First-principles data

hexagonal potassium tungsten phosphide K6WP4 (P63mc) by r²SCAN+rVV10 → average K Bader charge 0.76 e, average W Bader charge 1.11 e, average P Bader charge -1.42 e
monoclinic copper manganese fluoride Cu5MnF12 (C2/m) by r²SCAN+U → E_f -2.0 eV atom⁻¹
hexagonal Zr3C2Bi (P63/mmc) by DFT-r2SCAN → D(EF) 0.32 per eV per atom
tetragonal CsBa2SnS4Cl (I4/mcm) by r²SCAN+rVV10 → magnitude of CQ(S) 22.3 MHz, highest pure quadrupole resonance frequency of sulfur 11.2 MHz, zz component of the Cl electric-field-gradient tensor in its principal axis system -3.38 ×10²¹ V/m², chlorine electric field gradient (EFG) asymmetry parameter 0.00, magnitude of CQ(Cl) 6.67 MHz, highest pure quadrupole resonance frequency of chlorine 3.34 MHz
Ca(BC4N4)2·3H2O (P-1) by r²SCAN+rVV10 shifted to the HSE06 gap → static refractive index n(0) 1.55, optical permittivity ε_opt 2.42, index of refraction n for 589 nm light 1.57, long-wavelength refractive-index anisotropy 0.029, 589 nm birefringence 0.030, Abbe value 53
InAlF4 (I4/mcm) by r²SCAN shifted to the HSE06 gap → static refractive index n(0) 1.79, optical permittivity ε_opt 3.20, index of refraction n for 589 nm light 1.86, long-wavelength refractive-index anisotropy 0.138, 589 nm birefringence 0.183, Abbe value 15
monoclinic manganese tin fluoride Mn2SnF8 (C2/m) by r²SCAN+U → largest magnetic moment from the spin density integrated over an atomic sphere 4.25 μB
CaPa2Se6 (C2/m) by r²SCAN+rVV10 → minimum protactinium–selenium bond distance d_min 2.75 Å, minimum calcium–selenium bond distance d_min 2.93 Å
monoclinic CsCrP2Se7 (C2) by DFT-HSE06 → theoretical energy band gap 2.4 eV
tetragonal intermetallic SrPdIn2Sn (I4mm) by DFT-r2SCAN → ε2 at 0.5 eV excluding the intraband (Drude) term 21, ε2 at 0.75 eV excluding the intraband (Drude) term 13, ε2 at 1 eV excluding the intraband (Drude) term 11, ε2 at 1.25 eV excluding the intraband (Drude) term 19, ε2 at 1.5 eV excluding the intraband (Drude) term 18, ε2 at 2 eV excluding the intraband (Drude) term 29
orthorhombic intermetallic Mo5Fe (Cmmm) by DFT-r2SCAN → total magnetic moment per atom 0.0 Bohr magnetons per atom
monoclinic SrBiO(BO3) (C2/m) by r²SCAN shifted to the HSE06 gap → static refractive index n(0) 2.00, optical permittivity ε_opt 3.99, index of refraction n for 589 nm light 2.05, long-wavelength refractive-index anisotropy 0.089, 589 nm birefringence 0.100, Abbe value 26